Computed values

Compound  Symmetry  System  Method  Near-Fermi-level density of states (DOS, window half-width ≈ 0.4 eV) [states/eV per atom]
Ta7YSe4  C2/m  dopants on nearby sites  r2SCAN meta-GGA  0.535